NbIrCo2 (P4/mmm) | r²SCAN | calculated density: 13.01 g/cm³ | avg. NN distance rNN: 2.625 Å | unit-cell parameter a: 3.731 Å | unit-cell parameter c: 3.695 Å | mean Nb-site bond distance (CN = 12): 2.630 Å